Simulation summary

Crystal	Space group	Theory	Result
La2Ni3As	Fmmm	r²SCAN	average volume per atom 20.0 Å3/atom
Sr2PdIn7	P-4m2, tetragonal	r²SCAN	density of states at the Fermi energy 0.36 per eV per atom
Na4Mn3TaS8	R-3m, rhombohedral	r²SCAN	Mn 3d PDOS at E_F (states/eV/Mn atom) 0.54; Ta 5d PDOS at E_F (states/eV/Ta atom) 0.27; S 3p PDOS at E_F (states/eV/S atom) 0.40
Ca3TeO4Br2	Amm2, orthorhombic	HSE	calculated E_g (direct) 5.16 eV; calculated electronic band gap E_g with SOC included 4.67 eV; calculated minimum direct band gap with spin-orbit coupling 5.15 eV